DFT results

With PBEsol on HSE06 geometries, we obtain for the complex formed by a Si dopant on a Hf site and a Mg dopant on a Hf site (Si(Hf)–Mg(Hf)) in m-hafnia (charge -1, spin 1/2, about C1 symmetry, nucleus: Hf with 7 O at 2.00 to 2.26 Å, 2.2 Å from the atom with the most spin) (remark: this charge is never the stable one; the isotropic part lacks core polarization) an isotropic ¹⁷⁷Hf hyperfine coupling a of -15.7 MHz and an axial ¹⁷⁷Hf hyperfine coupling b (A∥ = a + 2b) of -0.48 MHz.